Q: What does DFT (PBEsol) give for cubic vanadium cobalt silicide (VCoSi) in F-43m, no. 216?
A: The optical anisotropy Δn (ne − no) is 0.000.

Task: estimate the PET-MAD-S 1.6+D3(BJ) (machine-learned potential) result for W4S4Te3Se in Cm.
Answer: ΔHf -0.56 eV/atom

Task: estimate the DFT (PBEsol) result for a (001)-oriented surface of orthorhombic zirconium palladium antimonide (ZrPdSb) in Pnma, no. 62 (thickness t = 4.0 Å).
Answer: vacuum work function 3.98 eV

Q: What does HSE06 hybrid DFT give for Zr substituting for Ti in Ti2InS in R-3m (1 in 14)?
A: The electronic density of states near the Fermi level (within about 0.4 eV) is 0.590 states/eV per atom.

Task: estimate the rSCAN result for Sr2AlInBi4 in Pmma.
Answer: electronic density of states near the Fermi level (within about 0.4 eV) 0.433 states/eV per atom

Task: estimate the DFT (PBEsol) result for TiAu9 in C2/m.
Answer: Debye temperature (elastic) 186.1 K

Task: estimate the HSE06 hybrid DFT result for P substituting for As in Sc3AsS2 in P-3m1 (1 in 4).
Answer: substitutional energy -0.38 eV

Task: estimate the DFT (PBEsol) result for a (11-20)-oriented surface of trigonal manganese zinc oxide (Mn2ZnO6) in P-31m, no. 162 (thickness t = 9.6 Å).
Answer: electronic density of states near the Fermi level (within about 0.2 eV) 0.373 states/eV per atom, spin polarisation near the Fermi level 99.98 % and maximum site-projected spin moment 2.166 μB